Simulation summary

GeBiSbSe4, sheet, two layers, turned 180°, Se over Se by rev-vdW-DF2 (remark: doubtful) -> work function φ 4.8 eV
NbNI, sheet, two layers, parallel, I over Nb by rev-vdW-DF2 -> work function φ 3.8 eV
GeBiSbS4, nanosheet, bilayer, one layer rotated by 180°, S directly above Ge by rev-vdW-DF2 (remark: doubtful) -> work function φ 6.3 eV
TiSSe, nanosheet by LDA (remark: doubtful) -> work function φ 5.7 eV
GeSSe, nanosheet, 180°-twisted bilayer, Se-on-Se stacking by PBE+D3(BJ) -> work function φ 6.0 eV
NiPtSe2, nanosheet, bilayer, one layer rotated by 180°, Se directly above Ni by LDA (remark: doubtful) -> work function φ 5.3 eV
Cd2AsBr, nanosheet by LDA (remark: doubtful) -> work function φ 4.8 eV
vanadium disulfide, nanosheet, two monolayers stacked with a 180° twist, sulfur over hollow sites by LDA (remark: doubtful) -> work function φ 6.3 eV
TaSSe, nanosheet, bilayer, parallel stacking, Se over Ta by LDA (remark: doubtful) -> work function φ 6.0 eV
ScSbSe2Te, nanosheet, untwisted bilayer, Te over deeper-lying Se by LDA (remark: doubtful) -> work function φ 3.9 eV
MoSTe, nanosheet, parallel-stacked bilayer with S in the hollow position by optB88-vdW (remark: doubtful) -> work function φ 3.6 eV
tantalum disulfide, nanosheet by LDA -> work function φ 6.1 eV
hafnium ditelluride, nanosheet, two monolayers in the same orientation, tellurium above tellurium by PBEsol -> work function φ 4.7 eV
niobium disulfide, nanosheet by PBE -> work function φ 5.4 eV
B2S2Te, nanosheet by revPBE+D3(BJ) -> work function φ 3.6 eV
PtClBr, nanosheet, 180°-twisted bilayer, Br-on-Br stacking by r2SCAN+rVV10 (remark: doubtful) -> work function φ 5.4 eV
TiSeTe, nanosheet by PBE+D3(BJ) (remark: doubtful) -> work function φ 4.7 eV
CrPCl, nanosheet, bilayer, one layer rotated by 180°, P directly above Cl by vdW-DF-C09 (remark: doubtful) -> work function φ 6.3 eV
Tl2PbGeTe2, nanosheet, 180°-twisted bilayer, Te-on-Te stacking by optB88-vdW -> work function φ 5.2 eV
WSTe, sheet, two layers, turned 180°, S over a hollow by PBE (remark: doubtful) -> work function φ 3.1 eV
Pt2STe, nanosheet, bilayer, parallel stacking, S over Pt by RPBE (remark: doubtful) -> work function φ 4.4 eV
titanium disulfide, nanosheet by LDA -> work function φ 6.0 eV
Ge2P2Te, sheet, two layers, parallel, P over Ge by PBE+D3(BJ) -> work function φ 5.0 eV
C, sheet by PBEsol (remark: doubtful) -> work function φ 4.3 eV